Computed values

Within PET-MAD-S 1.6 (machine-learned potential), In$_{6}$P$_{3}$As$_{2}$Sb in Pmm2, #25 is found to have a softest optical mode frequency at q = 0 (negative if unstable) of 36.81 cm^-1, an average κ$_{L}$ at 300 K of 14.85 W m-1 K-1 and a lattice thermal conductivity (κ$_{xx}$ + κ$_{yy}$ + κ$_{zz}$)/3 at 300 K with one isotope per element of 14.90 W m-1 K-1. PbZr in Cmcm, #63 was studied in PBEsol, where its atomic volume equals 24.1 A^3/atom. half-Heusler IrZrAs was studied in optB88-vdW, where its computed VBM–CBM gap equals 0.19 eV. Within HSE06, molybdenum diphosphide in C2/m, #12 (remark: without LO-TO splitting) is found to have a top zone-centre optical mode of 511 cm^-1. Rh$_{2}$NbMo$_{5}$ in P$\bar{4}$m2, #115 was studied in r2SCAN+SOC, where its DOS near E$_{F}$ (about ±0.2 eV) equals 1.167 states/eV per atom. Within PBEsol, ZnCdK$_{2}$F$_{6}$ in Fm$\bar{3}$m, #225 is found to have a ΔH$_{f}$ of -2.48 eV per atom. Within r2SCAN+D3(BJ), Li5CuO4 in C2/m is found to have an atomic volume of 9.1 A^3/atom. Within PBEsol, Hg$_{2}$LiBSe$_{4}$ in I$\bar{4}$, #82 (-1.5% biaxial strain in the (001) plane) is found to have a softest optical mode frequency at q = 0 (negative if unstable) of 27.83 cm^-1.